First-principles data

Q: What does DFT-HSE06 give for Hf2CrMoN2 (space group #38)?
A: The theoretical band gap is 0.00 eV.

Task: estimate the PET-OMAD-S (machine-learned potential) result for Be2Sn2P3Bi (space group #5).
Answer: compression modulus 66 GPa